When Sn3CSi6 (#8) is calculated with GGA-PBEsol (remark: doubtful: the cell and its end members may not have kept one structure), the mixing enthalpy with respect to Cm Sn2Si3 and Cm C2Si3 is 33.25 meV atom⁻¹.